## ZnInGaO4 (space group R3m), Pb on Zn's site
HSE results
remark: a further charge may be stable
q_max (stable charge states): 2 e
lowest stable charge state q: 0.00 e

## Dy2O3 (space group Ia-3), Hf on Dy's site, on the 8a site with 6 O neighbours at a mean 2.28 Å
r²SCAN with HSE06 band edges results
remark: a lower state may be missing; a charge may not be stable; a further charge may be stable; this method missed its lab check
q_max (stable charge states): 1 e
lowest stable charge state q: -1 e